Computed values

* NH$_3$ on hydroxylated β-Ga$_2$O$_3$(010) with 5.8 nm⁻² terminal and 5.8 nm⁻² bridging OH, molecularly adsorbed at 0.73 per nm²: r2SCAN+rVV10 closest bonding distance of adsorbate N to surface Ga 2.10 angstrom, shortest H···O hydrogen-bond distance (adsorbate N-H donor) 2.19 angstrom, largest change in N–H bond distance upon adsorption 0.011 angstrom
* O$_3$ adsorbed on amorphous HfO$_2$ with 6.7 F per nm², molecularly adsorbed at 0.84 per nm²: RPBE-D3//r2SCAN+rVV10 (remark: not checked against measurements; the gap nearly closes, so it's sensitive to the cell and method; one small patch, and a learned potential made the glass; the surface is metastable, as it has a lower form) binding energy to the surface (negative if bound) -0.47 eV
* β-Si$_3$N$_4$, Bi$_\text{Si}$, N↑ − N↓ equivalent to 0 μB at q = +1 and 1 μB at q = 0: HSE06 (remark: one charge is never the lowest (negative U); such values missed their lab check) relaxation energy in charge state +1, from the equilibrium geometry of charge state 0 0.86 eV, HR factor, q = +1, starting at the q = 0 geometry 12, effective phonon frequency ħΩ for charge state +1 in the +1/0 configuration coordinate diagram 60 meV, relaxation energy in charge state 0, from the equilibrium geometry of charge state +1 0.90 eV, HR factor, q = 0, starting at the q = +1 geometry 14, effective phonon frequency ħΩ for charge state 0 in the +1/0 configuration coordinate diagram 58 meV
* tungstenite (WS$_2$) in P6$_3$/mmc, no. 194, Si$_\text{S}$: r2SCAN+rVV10 with HSE06 band edges (remark: a further charge may be stable) upper limit of the stable charge-state range 0.00 e, lowest stable charge state -2 e
* 4H-SiC in P6$_3$mc, no. 186, diffusion of interstitial As, path: the lowest for long-range travel within one plane, charge +3: r2SCAN (remark: not checked against measurements) ΔP$_{min}$, lowest principal value of the transition-state elastic dipole tensor less the orientational average of the ground-state one (P > 0 for expansion) -21.9 eV, middle principal value of the elastic dipole difference between the transition state and the orientational average of the ground state, positive for expansion -15.9 eV, largest principal value of the saddle-point elastic dipole tensor relative to the orientationally averaged ground-state dipole tensor (positive for lattice expansion) -6.8 eV
* tBuNH2 adsorbed on bare CoSi2(111), ending in a Si-Co-Si trilayer, molecularly adsorbed at 0.91 per nm²: r2SCAN+rVV10 (remark: not checked against measurements) binding energy to the surface (negative if bound) -1.48 eV
* F on the O site of o-Hf$_{0.5}$Zr$_{0.5}$O$_2$ sandwiched between TiN(111) electrodes having 5.6 more O per nm², 1.3 Å from the outermost electrode layer at interface 2, site with 3 Ti + 1 Zr nearest neighbours, areal density 6.3×10¹³ cm⁻²: LAK (remark: one site in one model) number of electrons the electrode gains from the defect, from Bader analysis 0.47, q$_B$(F), the net Bader charge -0.87 e
* BN in F$\bar{4}$3m, no. 216, O$_\text{N}$–O$_\text{N}$ pair, most stable configuration of each charge state: HSE06 (remark: the pair may not be bound; not checked against measurements) relaxation volume (charge state +2, electron reservoir at the VBM) 1.3 Å³, relaxation volume of the defect with charge +2, electron chemical potential at the CBM 2.4 Å³, lowest (most negative or least positive) strain derivative of the formation energy among defect orientations, (001) biaxial tension, charge state +2, Fermi level at the valence band maximum -54 meV/%, max. slope of formation energy vs. (001) biaxial tensile strain across orientational variants of the defect, q = +2, E$_F$ = VBM -52 meV/%, strain derivative of the defect formation energy for uniaxial stress along [110] (tensile strain positive), charge state +2, E$_F$ at the VBM, minimum over defect orientations -32 meV/%, formation energy change per unit tensile strain under [110] uniaxial stress, highest value over orientations, q = +2, E$_F$ at the valence band maximum -22 meV/%
* diamond cubic Si, H$_\text{i}$, charge state -1, free-carrier scattering neglected, defect concentration 1 × 10²⁰ cm⁻³: PBEsol (partly with r2SCAN force constants) + T-matrix and Boltzmann transport (remark: the same calculation in r2SCAN missed its lab check on dopants that give free carriers; from a small supercell, whose images affect the defect strongly) κ$_{ph}$ at T = 200 K 163 W/(m·K), κ$_{ph}$ at T = 400 K 71.6 W/(m·K), κ$_{ph}$ at T = 600 K 46.3 W/(m·K)
* L12 Al$_3$Sc, V$_\text{Sc}$: PBEsol (remark: not checked against measurements) formation energy change ΔE$_{form}$ for a -1.5% hydrostatic change in cell volume -51 meV, formation energy change ΔE$_{form}$ for a +1.5% hydrostatic change in cell volume 47 meV, E$_f$(ε) − E$_f$(0) for biaxial strain ε = -2% in the (001) plane -133 meV, E$_f$(ε) − E$_f$(0) for biaxial strain ε = +2% in the (001) plane 79 meV, strain-induced shift in formation energy, uniaxial stress along [100], ε = -1% -24 meV, strain-induced shift in formation energy, uniaxial stress along [100], ε = +1% 18 meV
* the reaction Hf(NH)I2* → HfNI2* + H* on Hf/N-terminated HfN(100): harmonic transition-state theory on r2SCAN+rVV10//rev-vdW-DF2 (remark: the same calculation in rev-vdW-DF2 missed its lab check on barriers; the program warned about an electronic state; the barrier may be too low, as DFT didn't follow the whole path) base-10 logarithm of the forward reaction rate constant in s⁻¹ at 200 °C 3.1, base-10 logarithm of the forward reaction rate constant in s⁻¹ at 300 °C 4.8, base-10 logarithm of the forward reaction rate constant in s⁻¹ at 400 °C 6.0, log10 of the reverse reaction rate per site in s⁻¹ at unit coverages and 300 °C 3.9
* gadolinium–silicon co-doped tetragonal Hf$_{0.5}$Zr$_{0.5}$O$_2$ (P42/nmc), on 12.5% and 6.25% of cation sites respectively, with 3.12% of O sites vacant as compensation, unstressed, disorder represented by a single Hf$_{13}$Zr$_{13}$Gd$_4$Si$_2$O$_{62}$ quasirandom cell: r2SCAN+rVV10 (remark: the tetragonal cell is distorted, and is tetragonal only on average) average Bader charge of Gd 2.22 e, average Bader charge of Hf 2.73 e, average Bader charge of Zr 2.69 e, average Bader charge of Si 3.31 e, average Bader charge of O -1.39 e